[rev-vdW-DF2] cubic HS (F-43m, #216): DOS within ~0.2 eV of E_F = 0.521 states/eV per atom, mean Fermi velocity ⟨v_F⟩ = 6.481 10⁵ m/s, energy relative to the P41212 phase = 851.0 meV atom⁻¹
[DFT (PBEsol)] cubic BaSrTiZrO6 (F-43m, #216), same cell size and shape as BaSrHfZrO6: avg. NN distance r_NN = 2.209 Å, mean distance d_avg of the 6 nearest atoms from the Ti site = 2.014 Å
[PBE+D3] monoclinic ordered In0.5Ga0.5P (Cm, #8), at p = 2 GPa: mean atomic volume = 22.8 Å³/atom
[DFT (PBE)] half-Heusler LiInSn: lowest optical phonon frequency at Γ (imaginary shown as negative) = 139.8 cm^-1